First-principles data

Crystal; Symmetry; Method; Magnetization M [Bohr magnetons per atom]
aluminium metaborate (AlB3O6); No. 12; r2SCAN+rVV10; 0.00
K6Ba6In5AlP12; No. 13; r2SCAN+rVV10; 0.00